With B3LYP-D4/C-PCM with 12 explicit outer waters, we obtain for aqueous [WO2(C6H4O2)(OH)(H2O)]⁻ (octahedral, singlet, ligand bound by 2 phenolic O; ligand, in any protonation state: catecholate) a mean bond length from W to the ligand's phenolic O of 2.055 Å, an average tungsten–oxo bond length of 1.755 Å, an average W–O(hydroxide) bond length of 1.941 Å, a mean tungsten–oxygen distance for inner-sphere water ligands of 2.372 Å, a number of H-bonds donated to outer-shell waters of 3 and a total number of HBs accepted from the outer solvating waters of 5.
With r²SCAN with a full core hole, we obtain for an O atom (neighbours Zn at 1.94 Å (which has 4 O), Zn at 1.97 Å (4 O), In at 2.13 Å (6 O); 2.43 Å from the defect) at an O vacancy (charge +2; the missing O was bonded to 4 In; nearest metals In at 2.1 Å, In at 2.3 Å, In at 2.3 Å, In at 2.6 Å and Zn at 3.0 Å) in In-Zn-O in the amorphous phase (In:Zn at. ratio 1:1) (1 eV broadening, energy scale calibrated to ZnO's measured peak) (remark: such values missed their lab check; a learned potential made the glass) an O K-edge XANES onset energy at σ = 0.25 Mb of 531.12 eV, a spectral centroid Ec of the oxygen K-edge absorption in the range 528 to 548 eV of 538.18 eV, a X-ray absorption peak energy Ep (O K edge, 1st of 3 peaks) of 533.4 eV, a photon energy of O K-edge absorption peak 2 of 3 of 535.3 eV and an O K-edge XANES peak position (peak 3 of 3) of 537.7 eV.
Calculations on the reaction O-[C3H9Si]* + Hf(NMe2)4 → O-Hf(NMe2)3* + [C3H9Si]NMe2 (Hf(NMe2)4 = tetrakis(dimethylamido)hafnium) at a full inhibitor layer of chlorotrimethylsilane (bound by SiMe3Cl + H* → SiC3H9* + HCl; 2.5 per nm²) on amorphous HfO2 with 6.7 OH/nm² (1.19 nm² cell, gas at 10 Pa) with transition-state theory on optB88-vdW//r²SCAN+rVV10 (remark: not checked against measurements; an unconfirmed saddle; one patch of a glass that a learned potential made; other bonds change too; with estimated vibrations) yield a log10(net TOF / s⁻¹) at 150 °C, without competing reactions of -17.3, a log10(net TOF / s⁻¹) at 250 °C, without competing reactions of -15.5 and a log10(net TOF / s⁻¹) at 350 °C, without competing reactions of -14.3.
Calculations on an In atom (bonded to 5 O; 3.82 Å from the defect) at interstitial H (charge +1; as a hydroxyl; nearest metals Ga at 2.3 Å, Zn at 2.4 Å, Ga at 2.7 Å, Zn at 2.9 Å and Ga at 3.6 Å) in a-InGaZnO (In:Ga:Zn = 1:1:2) with r2SCAN (remark: such values missed their lab check, which had only other elements; a learned potential made the glass) yield a ¹¹⁵In quadrupolar coupling constant C_Q of -313 MHz and a quadrupolar asymmetry parameter ηQ of 0.36.
With RPBE at r²SCAN's lattice, we obtain for the N(O)–P(Si) complex in alpha-quartz SiO2 (P3221) (charge 0, C1 symmetry, local vibrational mode: the 2nd highest of 3, mostly of atoms other than the defect's N and P, in a phonon gap) (remark: its lab check passed, but had no case like this) a harmonic wavenumber ν̃ of 970 cm-1.
Calculations on interstitial O in Pt (Fm-3m) (under 1 bar each of H2O and H2, if no compound forms) with PBEsol on rescaled r²SCAN geometries (remark: the same calculation in r2SCAN missed its lab check on heats of solution; run without spin, though r2SCAN would give the crystal moments) yield a base-10 logarithm of the solid solubility of oxygen at 100 °C in atoms per matrix atom of -57.7, a base-10 logarithm of the solid solubility of oxygen at 400 °C in atoms per matrix atom of -32.9 and a base-10 logarithm of the solid solubility of oxygen at 800 °C in atoms per matrix atom of -21.2.
With PBEsol, we obtain for the (32-51) twin boundary of WC (WC structure) (remark: not checked against measurements; a lower structure may exist; may not be converged) a work of separation of 4.58 J/m2.
Calculations on a neutral Ga atom on Si's site in clean Si(001)-2×1 (2.36 nm² cell) with HSE06-D3(BJ)//r²SCAN+rVV10 (remark: r2SCAN+rVV10 missed its lab check; its electronic state is in doubt; may include the trapping of the dopant's carrier) yield a segregation energy from the ninth to the top atomic layer, negative if favourable of -1.40 eV, a segregation energy from layer 9 to layer 2, negative if favorable of -0.76 eV, a segregation energy from the ninth to the third atomic layer (between the dimer rows), negative if favourable of -0.60 eV, an E(layer 3, under a dimer row) − E(layer 9) of -0.75 eV, a layer-9-to-layer-4 segregation energy, inter-row position, negative values favour segregation of -0.44 eV and an E_seg(9→6), negative = favourable of -0.21 eV.
Calculations on the band of the antisymmetric Mo-F stretch of F bonded to Mo (mixed with the bend of OH bonded to two Al; 2 modes per cell) at the reacting site before the step O-H* + O-MoF5* → (O)2MoF4* + HF (earlier: MoF6 binds at O-H and loses F as HF) on hydroxylated α-Al2O3(0001), with 15.3 bridging OH per nm² (1.4 nm² cell) with PBEsol yield an average length of the bonds undergoing the stretching vibration of 1.880 Å.
With CCSD(T)//ωB97X-D3(BJ), we obtain for the OH⁺ + CoO + 2e⁻ fragmentation channel of gas-phase CoO(OH) under electron impact (remark: not checked against measurements; some of this molecule's thresholds have a large triples correction) a 0 K thermochemical limit for the reaction of 16.90 eV.
With r²SCAN on HSE06 geometries, we obtain for the point defect Ge(Si) in sinoite (Si2N2O) (charge -1, spin 1/2, about C1 symmetry, nucleus: Si with 1 O at 1.61 Å and 3 N at 1.73 to 1.75 Å, 2.99 Å from the atom with the most spin) (remark: this charge is never the stable one; the isotropic part lacks core polarization) a Fermi-contact hyperfine coupling a for silicon-29 of 10.5 MHz and an A_dip(²⁹Si) (A∥ = A_iso + 2A_dip) of -0.98 MHz.
With r2SCAN, we obtain for an O atom (bonded to 3 In and 1 Ga; 2.93 Å from the defect) at an O vacancy (charge 0; the missing O was bonded to 2 In and 1 Ga; nearest metals Ga at 1.8 Å, In at 2.1 Å, In at 2.6 Å, In at 3.1 Å and In at 3.2 Å) in a-InGaZnO (In:Ga:Zn = 10:1:1) (remark: such values missed their lab check; a learned potential made the glass; it may ionize in a larger cell) a ¹⁷O QCC (C_Q) of -2.98 MHz and a quadrupolar asymmetry parameter ηQ of 0.47.
With r2SCAN, we obtain for CaAg (Cmcm) (r2SCAN structure, axes a < c < b) a ballistic conductance per unit area across the (111) plane of 0.577 ×10¹⁵ S/m².
Calculations on Al,Sc-codoped polar orthorhombic (Pca2_1) HfO2 with Al on 3.12% and Sc on 3.12% of the cation sites and compensating vacancies on 1.56% of the O sites (stress-free, one quasi-random Hf30AlScO63 cell) with r²SCAN+rVV10 yield an effective number of nearest neighbors of Al of 4.7, an average bond distance of Al to its bonded neighbors of 1.888 Å, an effective number of nearest neighbors of Hf of 6.6, an average bond distance of Hf to its bonded neighbors of 2.125 Å, an effective number of nearest neighbors of Sc of 6.7 and an average bond distance of Sc to its bonded neighbors of 2.149 Å.
Calculations on Ti at the Σ13 (431) symmetric tilt grain boundary about [-111] in fcc Cu (substituting on the most open Cu site, one solute atom per 0.98 nm²) with r2SCAN (remark: this method missed its lab check) yield a solute binding energy relative to a substitutional site in bulk Cu, negative if bound of -0.64 eV.
With HSE06 on r²SCAN geometries, we obtain for an O atom (of a hydroxyl; neighbours In at 2.19 Å (which has 6 O), In at 2.20 Å (5 O), In at 2.29 Å (5 O); H at 0.997 Å; 1.0 Å from the defect) at interstitial H (charge +1; as a hydroxyl; nearest metals In at 2.5 Å, In at 2.7 Å, In at 2.7 Å, Zn at 2.7 Å and Ga at 2.7 Å) in amorphous InGaZnO4 (cooled at 3 K/ps) (remark: such values missed their lab check; a learned potential made the glass) a ¹⁷O QCC (C_Q) of -4.47 MHz and a quadrupolar asymmetry parameter ηQ of 0.21.
With r2SCAN, we obtain for an O atom (bonded to 1 In and 2 Zn; 3.34 Å from the defect) at an O vacancy (charge 0; the missing O was bonded to 1 In, 1 Ga and 1 Zn; nearest metals Ga at 1.5 Å, Zn at 1.6 Å, In at 2.2 Å, Zn at 3.3 Å and Zn at 3.4 Å) in amorphous In-Ga-Zn oxide (In:Ga:Zn = 2:1:2) (remark: such values missed their lab check; a learned potential made the glass) a ¹⁷O QCC (C_Q) of 3.42 MHz and a quadrupolar asymmetry parameter ηQ of 0.42.
Calculations on the gas-phase reaction ZnH(OMe) → Zn + MeOH with ωB97M-V//PBE0-D3(BJ) (remark: not checked against measurements) yield a HTS − H_reactants at 298 K, single step of 266.0 kJ/mol, a one-step activation free energy at 298 K and 1 bar of 262 kJ/mol, a one-step activation free energy at 500 K and 1 bar of 259 kJ/mol and a one-step activation free energy at 700 K and 1 bar of 257 kJ/mol.
Calculations on the gas-phase dissociation TaCl4(StBu)⁻ → TaCl4⁻ + StBu with ωB97M-V//ωB97X-D3(BJ) (remark: not checked against measurements; a ground state's spin is unsure) yield an E_diss at 0 K of 3.35 eV.
With RPBE//rev-vdW-DF2, we obtain for the reaction CH3CHCH2* → CH3CCH2* + H* on Al/Rh-terminated RhAl(110) (remark: not checked against measurements) a surface reaction energy ΔE, each adsorbate in its own cell of 0.54 eV.
With r²SCAN-D4//ωB97X-D3(BJ), we obtain for the gas-phase dissociative electron attachment e⁻ + SbOF2 → SbF2⁻ + O (remark: not checked against measurements) a 0 K thermochemical limit for the reaction of 2.07 eV.
With harmonic transition-state theory on RPBE//rev-vdW-DF2, we obtain for the reaction SiCl2N(CH3)2* → SiClN(CH3)2* + Cl* on Si-terminated CoSi2(111) a log10(kf/s⁻¹) at 200 °C of 7.2, a log10(kf/s⁻¹) at 300 °C of 8.3, a log10(kf/s⁻¹) at 400 °C of 9.0 and a log10 of the reverse reaction rate per site in s⁻¹ at unit coverages and 300 °C of 10.5.
Calculations on Ru single atom + V_S(top) + V_S(bottom), same column, in free-standing 1H-WS2 monolayer (where it lands, in a periodic sheet of 79 atoms) with r²SCAN+rVV10 yield an energy of the highest occupied state referenced to the atom-side vacuum level of -5.18 eV and a LUMO energy relative to the vacuum level on the atom's side of -4.27 eV.
Calculations on a free-standing (-111) film of 5 cation layers cut from monoclinic (P21/c) ZrO2 (with 2 × (O replaced by 2 F) on each face per 44 Å² cell) with r²SCAN+rVV10 (remark: not checked against measurements) yield a mean bond distance from O to its 3 nearest-neighbor cations at the surface where the vacuum level is higher of 2.08 Å, an avg. O Bader charge (bound to 3 cations, higher-E_vac face) of -1.30 e, a mean bond distance from O to its 4 nearest-neighbor cations at the surface where the vacuum level is higher of 2.22 Å and an avg. O Bader charge (bound to 4 cations, higher-E_vac face) of -1.36 e.